tetragonal Cs2GeSnBr2Cl4 (space group I4/mmm, no. 139) / GGA-PBEsol / formation energy: -1.4 eV per atom